Calculated properties

crystal; symmetry; case; functional; remark; result
CsCl-type PdIn; -; -; DFT (PBE); -; V/N 18 Å3/atom
SbPbPCl; -; sheet; RPBE; -; calculated band-gap energy 0.0 eV
Nb2W2S7Se; Pm; -3.6% uniaxial strain along [100], other dimensions held; PBE+D3(BJ); doubtful; electronic DOS in a window of about ±0.4 eV centered on the Fermi energy 0.450 states/eV per atom
Ge4Se3S; P-1; -; DFT (LDA); -; formation energy -0.3 eV atom⁻¹